First-principles data

At the r2SCAN level, zirconium iron boride (ZrFe4B2) in P42/mnm, no. 136 shows an ε2^inter(0.5 eV) of 80, an ε2^inter(0.75 eV) of 47, an ε2^inter(1 eV) of 39, an ε2^inter(1.25 eV) of 32, an ε2^inter(1.5 eV) of 30 and an ε2^inter(2 eV) of 22.